DFT results

* monoclinic HfO2, Mg_Hf-W_Hf pair, charge +1, spin 1/2, about C1 symmetry, nucleus: O with 1 Mg at 2.16 Å and 2 Hf at 2.17 to 2.24 Å, with the most spin: HSE06 (remark: this charge is never the stable one) isotropic hyperfine interaction with the oxygen-17 nucleus -45.1 MHz, anisotropic ¹⁷O hyperfine coupling constant b (A∥ = a + 2b) -128 MHz, ¹⁷O NQCC -15.2 MHz, quadrupole asymmetry parameter 0.07, N↑ − N↓ in the atom's Voronoi cell 0.881 electrons, net s-electron spin within the atom's projector augmented-wave sphere 0.012 electrons
* α-cristobalite SiO2(101) with 4.9 single silanols per nm², reaction La-O-H* + ZnEt2 → La-O-ZnEt* + C2H6 (next cycle's ligand exchange; following O-H* + LaCp3 → O-La(C5H5)2* + CpH and then O-La(C5H5)2* + H2O → O-La(C5H5)(OH)* + CpH and then O-La(C5H5)(OH)* + H2O → O-La(OH)2* + CpH; the grafted La is bonded to two O and two OH of the surface), 1.63 nm² cell: r2SCAN+rVV10 (remark: the starting surface has a lower form) ΔZPE‡ relative to the separated reactants -0.06 eV, ΔZPVE from isolated reactants to isolated products 0.06 eV